Computed values

Compound; Space group; Theory; Mean interatomic distance between zirconium and its 12 nearest neighbouring atoms [Å]; Mean interatomic distance between hafnium and its 12 nearest neighbouring atoms [Å]
monoclinic HfZr₂Ir₆Pt₃; C2/m, monoclinic; DFT-r2SCAN; 2.807; 2.802